Calculated properties

baddeleyite-type HfO2, Sr-S pair (Sr_Hf–S_O), lowest-energy configuration for each charge state
functional: HSE06
remark: not checked against measurements
lowest principal value of the elastic dipole (positive if it expands the crystal) (charge -2, Fermi level at the valence band top): 8.9 eV
middle principal value of the elastic dipole (positive if it expands the crystal) (charge -2, Fermi level at the valence band top): 29.3 eV
highest principal value of the elastic dipole (positive if it expands the crystal) (charge -2, Fermi level at the valence band top): 40.7 eV

4H-SiC (P63mc), Mg on Si's site next to Ti on Si's site, in its lowest form at each charge
functional: DD-r2SCAN
remark: the spin is unsure; not checked against measurements
lowest principal value of the elastic dipole (positive if it expands the crystal) (charge 0): 16.2 eV
middle principal value of the elastic dipole (positive if it expands the crystal) (charge 0): 19.1 eV
highest principal value of the elastic dipole (positive if it expands the crystal) (charge 0): 21.1 eV